| Crystal | Symmetry | Theory | Result |
|---|---|---|---|
| Au2Ga3Al | P-4m2 | r2SCAN meta-GGA | average Bader volume per Au atom 27.6 Å3; average Bader volume per Ga atom 16.0 Å3; average Bader volume per Al atom 8.2 Å3 |
| triclinic C9H15N3O | P-1 | r2SCAN+rVV10 | average Bader volume per C atom 8.3 Å3; average Bader volume per H atom 6.1 Å3; average Bader volume per O atom 17.0 Å3; average Bader volume per N atom 12.9 Å3 |
| monoclinic ordered BiIn2.25Ga0.75S6 | Pm | r2SCAN+rVV10 | average Bader volume per Bi atom 22.4 Å3; average Bader volume per In atom 15.4 Å3; average Bader volume per Ga atom 13.0 Å3; average Bader volume per S atom 27.6 Å3 |
| monoclinic SnRbS4 | P2_1/c | r2SCAN+rVV10 | average Bader volume per Rb atom 28.8 Å3; average Bader volume per Sn atom 16.0 Å3; average Bader volume per S atom 29.9 Å3 |
| orthorhombic scandium monoxide | Pmmn | r2SCAN meta-GGA | average Bader volume per Sc atom 14.0 Å3; average Bader volume per O atom 14.8 Å3 |
| BaMg3Al2 | C2/m | r2SCAN meta-GGA | average Bader volume per Ba atom 31.5 Å3; average Bader volume per Mg atom 10.7 Å3; average Bader volume per Al atom 49.5 Å3 |
| PmHoO2Te | P21/m | r2SCAN meta-GGA | average Bader volume per Pm atom 17.7 Å3; average Bader volume per Ho atom 14.9 Å3; average Bader volume per O atom 14.0 Å3; average Bader volume per Te atom 44.7 Å3 |
| trigonal ordered Cs1.5Na0.5MoS4 | P-3m1 | r2SCAN+rVV10 | average Bader volume per Cs atom 37.6 Å3; average Bader volume per Na atom 9.2 Å3; average Bader volume per Mo atom 14.5 Å3; average Bader volume per S atom 35.3 Å3 |
| CuMo6Se6 | C2/m | r2SCAN+rVV10 | average Bader volume per Cu atom 13.6 Å3; average Bader volume per Mo atom 14.5 Å3; average Bader volume per Se atom 28.7 Å3 |
| hexagonal La3TeO6Cl3 | P6_3/m | r2SCAN meta-GGA | average Bader volume per La atom 18.0 Å3; average Bader volume per Te atom 9.4 Å3; average Bader volume per Cl atom 25.6 Å3; average Bader volume per O atom 12.4 Å3 |
| monoclinic Cr4Ti2Ge3C3 | C2/c | r2SCAN meta-GGA | average Bader volume per Ti atom 8.9 Å3; average Bader volume per Cr atom 9.4 Å3; average Bader volume per Ge atom 18.6 Å3; average Bader volume per C atom 11.0 Å3 |
| trigonal Y6BaSi3B6O24F2 | P3m1 | r2SCAN meta-GGA | average Bader volume per Ba atom 22.8 Å3; average Bader volume per Y atom 12.4 Å3; average Bader volume per Si atom 2.7 Å3; average Bader volume per B atom 1.2 Å3; average Bader volume per O atom 13.3 Å3; average Bader volume per F atom 14.5 Å3 |
| orthorhombic Mo2W | Fmmm | r2SCAN meta-GGA | average Bader volume per W atom 16.4 Å3; average Bader volume per Mo atom 15.4 Å3 |
| orthorhombic GaTa3C | Cmcm | r2SCAN meta-GGA | average Bader volume per Ta atom 14.8 Å3; average Bader volume per Ga atom 17.3 Å3; average Bader volume per C atom 11.2 Å3 |
| YIr2Al2 | I4/mmm | r2SCAN meta-GGA | average Bader volume per Y atom 14.7 Å3; average Bader volume per Ir atom 31.3 Å3; average Bader volume per Al atom 5.9 Å3 |
| C6H5Ag2ClO5S | P21/c | r2SCAN+rVV10 | average Bader volume per Ag atom 20.4 Å3; average Bader volume per H atom 3.8 Å3; average Bader volume per C atom 9.0 Å3; average Bader volume per O atom 15.8 Å3; average Bader volume per S atom 5.2 Å3; average Bader volume per Cl atom 25.1 Å3 |
| monoclinic In2MgSc3 | C2/m | r2SCAN meta-GGA | average Bader volume per Sc atom 14.5 Å3; average Bader volume per Mg atom 12.2 Å3; average Bader volume per In atom 39.2 Å3 |
| V2AuGa | P4/nmm | r2SCAN meta-GGA | average Bader volume per V atom 12.2 Å3; average Bader volume per Au atom 19.9 Å3; average Bader volume per Ga atom 16.9 Å3 |
| hexagonal Ga3Cu2Y | P6/mmm | r2SCAN meta-GGA | average Bader volume per Y atom 16.2 Å3; average Bader volume per Cu atom 14.6 Å3; average Bader volume per Ga atom 17.1 Å3 |
| rhombohedral InAg2CsBr6 | R3 | r2SCAN+rVV10 | average Bader volume per Cs atom 38.0 Å3; average Bader volume per Ag atom 21.1 Å3; average Bader volume per In atom 15.8 Å3; average Bader volume per Br atom 35.2 Å3 |
| Cs7Fe4F15 | P21/c | r2SCAN+U | average Bader volume per Cs atom 34.3 Å3; average Bader volume per Fe atom 9.6 Å3; average Bader volume per F atom 15.3 Å3 |
| tetragonal SnFeMg30O32 | P4/mmm | r2SCAN+U | average Bader volume per Mg atom 4.5 Å3; average Bader volume per Fe atom 9.0 Å3; average Bader volume per Sn atom 14.8 Å3; average Bader volume per O atom 14.2 Å3 |
| ZrPd4Sb | Cmmm | r2SCAN meta-GGA | average Bader volume per Zr atom 12.9 Å3; average Bader volume per Pd atom 17.3 Å3; average Bader volume per Sb atom 18.4 Å3 |
| monoclinic SnInPd2Sr | P2_1/m | r2SCAN meta-GGA | average Bader volume per Sr atom 19.8 Å3; average Bader volume per Pd atom 24.8 Å3; average Bader volume per In atom 23.5 Å3; average Bader volume per Sn atom 24.0 Å3 |
| Ba2RhN | P4/mmm | r2SCAN+rVV10 | average Bader volume per Ba atom 36.1 Å3; average Bader volume per Rh atom 33.7 Å3; average Bader volume per N atom 12.8 Å3 |
| orthorhombic NiCoFeTa | Pmmm | r2SCAN meta-GGA | average Bader volume per Ta atom 12.7 Å3; average Bader volume per Fe atom 11.5 Å3; average Bader volume per Co atom 12.2 Å3; average Bader volume per Ni atom 12.2 Å3 |
| triclinic C13H20Br2N4Ni | P-1 | r2SCAN+rVV10 | average Bader volume per N atom 10.6 Å3; average Bader volume per H atom 6.4 Å3; average Bader volume per Ni atom 12.5 Å3; average Bader volume per C atom 9.2 Å3; average Bader volume per Br atom 39.8 Å3 |
| monoclinic Tl4TeIF | P2_1/m | r2SCAN+rVV10 | average Bader volume per Tl atom 30.6 Å3; average Bader volume per Te atom 41.2 Å3; average Bader volume per I atom 46.6 Å3; average Bader volume per F atom 14.3 Å3 |
| monoclinic praseodymium niobate | C2/c | r2SCAN meta-GGA | average Bader volume per Pr atom 16.3 Å3; average Bader volume per Nb atom 10.0 Å3; average Bader volume per O atom 14.0 Å3 |
| Sc2MnSi3 | P63/mmc | r2SCAN meta-GGA | average Bader volume per Sc atom 11.2 Å3; average Bader volume per Mn atom 13.7 Å3; average Bader volume per Si atom 18.2 Å3 |
| hexagonal YK3Si2O7 | P6_3/mmc | r2SCAN meta-GGA | average Bader volume per K atom 19.3 Å3; average Bader volume per Y atom 12.2 Å3; average Bader volume per Si atom 2.8 Å3; average Bader volume per O atom 17.1 Å3 |
| tetragonal IrRu4Zr5 | P4/mmm | r2SCAN meta-GGA | average Bader volume per Zr atom 13.0 Å3; average Bader volume per Ru atom 21.6 Å3; average Bader volume per Ir atom 22.9 Å3 |